DFT results

* Sc2Tc [I4/mmm]: r²SCAN formation energy per atom -0.20 eV/atom